Simulation summary

barium platinate in P63mc, #186 by G0W0 from HSE06 → least direct gap by G0W0 from HSE06 4.56 eV, excess of the least direct gap over the band gap by G0W0 from HSE06 0.00 eV
Mg2ZnSe2S in Cmc21 by G0W0 from HSE06 → least direct gap by G0W0 from HSE06 4.47 eV, excess of the least direct gap over the band gap by G0W0 from HSE06 0.00 eV